G0W0@ωB97X-D3(BJ)//ωB97X-D3(BJ) gives gaseous SiF3(NMe2) (name: (dimethylamino)trifluorosilane) (remark: not checked against measurements) a binding energy of occupied level 14 (counted from the highest, with levels of like energy grouped) of 21.8 eV, a binding energy of occupied level 15 (counted from the highest, with levels of like energy grouped) of 23.7 eV, a binding energy of occupied level 16 (counted from the highest, with levels of like energy grouped) of 28.7 eV, a binding energy of occupied level 17 (counted from the highest, with levels of like energy grouped) of 37.5 eV and a binding energy of occupied level 18 (counted from the highest, with levels of like energy grouped) of 38.3 eV.
harmonic transition-state theory on r2SCAN+rVV10//rev-vdW-DF2 gives the reaction N2H4* → NH2NH* + H* on Mo(321) precovered with 3.0 (CH3)3CN per nm² (1.67 nm² cell) (remark: the same calculation in rev-vdW-DF2 missed its lab check on clean surfaces' barriers; the layer has a lower arrangement that the search missed; the search may have missed a lower arrangement of the layer; any barrier to entering the layer is left out) a log10 of the reaction probability per collision from the gas (300 °C, if the layer doesn't block it) of 0.0.